Q: What does r²SCAN with HSE06 band edges give for vanadium incorporated on the Zn sublattice in zinc-blende ZnS (remark: a further charge may be stable; this method missed its lab check)?
A: The highest stable charge is 1 e and the lowest stable charge is 0.00 e.

Task: estimate the HSE06 result for the point defect Coᵢ in InAlP₂ (space group P4̄m2) (remark: a lower state may be missing; this method missed its lab check).
Answer: highest stable charge 2 e and lowest stable charge 0.00 e

Task: estimate the DD-RSH-CAM result for interstitial N in InAl3P4 (space group P-43m) (an ordered alloy) (remark: a lower state may be missing; a charge may not be stable; this method missed its lab check).
Answer: highest stable charge 2 e

Task: estimate the HSE06 result for an Er atom occupying a B lattice site in cubic boron phosphide.
Answer: highest stable charge 1 e and lowest stable charge 0.00 e

Task: estimate the HSE06 result for the point defect C_N in ScAl₇N₈ (space group Cm) (ordered alloy, 4b site with 3 Al and 1 Sc nearest neighbors at an average distance of 1.91 Å) (remark: a further charge may be stable; a charge may not be stable; the carriers may be the host's own; not checked against measurements).
Answer: highest stable charge 5 e

Q: What does DD-RSH-CAM give for Pb on Bi's site in BiSbTe3 (space group P2/m) (an ordered alloy) (remark: this method missed its lab check)?
A: The highest stable charge is 0.00 e and the lowest stable charge is -1 e.

Task: estimate the r²SCAN with HSE06 band edges result for Ni on Ga's site in CuAu-ordered GaAlAs2 (space group P-4m2) (an ordered alloy) (remark: this method missed its lab check).
Answer: highest stable charge 0.00 e

Task: estimate the HSE06 result for the point defect Bi_Mg in MgZn₇Se₈ (space group F4̄3m) (alloy with an ordered atomic arrangement) (remark: a further charge may be stable; a charge may not be stable).
Answer: highest stable charge 1 e

Task: estimate the DD-RSH-CAM result for interstitial Ag in GaAl7N8 (space group Cm) (an ordered alloy) (remark: a lower state may be missing; this method missed its lab check).
Answer: highest stable charge 2 e and lowest stable charge -1 e

Task: estimate the DD-RSH-CAM result for the point defect Sc_Zn in MgZnSe₂ (space group P4̄m2) (alloy with an ordered atomic arrangement) (remark: a further charge may be stable; this method missed its lab check).
Answer: highest stable charge 1 e and lowest stable charge 0.00 e

Task: estimate the DD-RSH-CAM result for interstitial Au in Pb2ZrTiO6 (space group R3m) (remark: a lower state may be missing; a further charge may be stable; this method missed its lab check).
Answer: highest stable charge 5 e and lowest stable charge -1 e

Q: What does HSE06 give for Bi on Al's site in InAl3As4 (space group P-43m) (an ordered alloy)?
A: The highest stable charge is 2 e and the lowest stable charge is 0.00 e.

Q: What does HSE06 give for Bi on Mg's site in MgAl2O4 spinel (space group Fd-3m) (remark: the carriers may be the host's own; a charge may not be stable)?
A: The highest stable charge is 3 e.

Task: estimate the HSE06 result for the point defect Sr_Hf in CdI2-type hafnium disulphide.
Answer: highest stable charge 2 e and lowest stable charge -2 e

Task: estimate the DD-RSH-CAM result for the point defect Fe_Si in silicon carbodiimide nitride (space group Aea2) (remark: the carriers may be the host's own; a charge may not be stable; this method missed its lab check).
Answer: highest stable charge 2 e

Q: What does DD-RSH-CAM give for the point defect Ag_Al in YAl₃N₄ (space group Cm) (alloy with ordered site occupancy, 2a crystallographic site with 4 adjacent nitrogen atoms, 1.96 Å away on average) (remark: the carriers may be the host's own; a charge may not be stable; a further charge may be stable)?
A: The highest stable charge is 4 e.

Task: estimate the DD-RSH-CAM result for the point defect Sn_S in Ge₄Se₃S (space group P1̄) (alloy with an ordered atomic arrangement) (remark: a further charge may be stable; a charge may not be stable).
Answer: highest stable charge 4 e

Task: estimate the HSE06 result for the point defect Mn_In in wurtzite indium(III) nitride (space group P6₃mc) (remark: a further charge may be stable; this method missed its lab check).
Answer: highest stable charge 2 e and lowest stable charge 0.00 e

Q: What does DD-RSH-CAM give for the point defect Asᵢ in ferroelectric lithium tantalate (remark: a lower state may be missing; the guest may have taken a host atom's site; this method missed its lab check)?
A: The highest stable charge is 5 e.

Q: What does r²SCAN with HSE06 band edges give for a substitutional Bi impurity at the Al site in Al7BN8 (space group Cm) (atomically ordered alloy, substitution at the 4b Wyckoff site, 4 neighbouring N atoms, average site–N distance 1.88 Å)?
A: The highest stable charge is 2 e.

Q: What does r²SCAN with HSE06 band edges give for Ag on Al's site in luzonite Ga3AlAs4 (space group P-43m) (an ordered alloy)?
A: The highest stable charge is 0.00 e and the lowest stable charge is -2 e.

Q: What does r²SCAN with HSE06 band edges give for gold replacing dysprosium in dysprosia (space group Ia-3, cubic) (24d Wyckoff site with 6 oxygen neighbors, average site–O distance 2.28 Å) (remark: a further charge may be stable)?
A: The highest stable charge is 2 e and the lowest stable charge is -4 e.

Task: estimate the r²SCAN with HSE06 band edges result for the point defect Cuᵢ in C-type lanthanum(III) oxide (remark: a lower state may be missing; the carriers may be the host's own; a further charge may be stable).
Answer: highest stable charge 3 e and lowest stable charge -1 e

Task: estimate the HSE06 result for the point defect Gd_Mo in 3R-molybdenum(IV) sulfide (space group R3m) (remark: not checked against measurements).
Answer: highest stable charge 0.00 e